At the scalar-relativistic r²SCAN level, a free pair of neutral argon and iodine atoms (lowest electronic state found, classical scattering by the repulsive part of the potential, Ar striking I at rest, by laboratory energy) (remark: not checked against measurements) shows a nuclear stopping cross section (at 131 eV) of 238 eV Å², a nuclear stopping cross section (at 394 eV) of 418 eV Å², a nuclear stopping cross section (at 1315 eV) of 687 eV Å² and a nuclear stopping cross section (at 3944 eV) of 996 eV Å².
At the scalar-relativistic r²SCAN level, an isolated pair of neutral B and Rh atoms (lowest electronic state found, classical scattering by the repulsive part of the potential, Rh striking B at rest, by laboratory energy) (remark: not checked against measurements) shows a nuclear stopping cross section (at 1052 eV) of 407 eV Å², a nuclear stopping cross section (at 3156 eV) of 729 eV Å², a nuclear stopping cross section (at 10519 eV) of 1120 eV Å² and a nuclear stopping cross section (at 31558 eV) of 1460 eV Å².